Crystal; Space group; Method; Result
NbNi3Zn2; P4/mmm; r2SCAN; "average Nb Bader charge 0.85 e; average Ni Bader charge -0.42 e; average Zn Bader charge 0.21 e"
Cu5Al; Cmmm; r2SCAN; B_0 155 GPa